{"compound": "non-crystalline In–Ga–Zn oxide with [In]:[Ga]:[Zn] = 3:1:2", "system": "O atom (neighbours Zn at 1.79 Å (which has 3 O), In at 2.06 Å (5 O), In at 2.06 Å (5 O); 3.19 Å from the defect) at an O vacancy (charge +2; the missing O was bonded to 2 In, 1 Ga and 1 Zn; nearest metals In at 2.1 Å, In at 2.3 Å, Ga at 2.4 Å, Zn at 2.9 Å and Ga at 3.3 Å)", "method": "LAK ΔSCF on r2SCAN geometries", "remark": "not checked against measurements; a learned potential made the glass; includes a lasting rearrangement of the glass; without the cell's charged background, about 0.2 eV higher per unit of positive charge", "O 1s XPS binding energy shift vs. the mean over O atoms in the defect-free film [eV]": 0.19}
{"compound": "OBO(a) → BO(a) + O(a) on the Rh(111) facet", "method": "harmonic transition-state theory on r2SCAN+rVV10//rev-vdW-DF2", "remark": "the same calculation in rev-vdW-DF2 missed its lab check on barriers; the slab's lower magnetic state isn't used", "200 °C forward rate constant, log10(k/s⁻¹)": -2.3, "300 °C forward rate constant, log10(k/s⁻¹)": 0.3, "400 °C forward rate constant, log10(k/s⁻¹)": 2.1, "log10 of the reverse reaction rate per site in s⁻¹ at unit coverages and 300 °C": 4.8}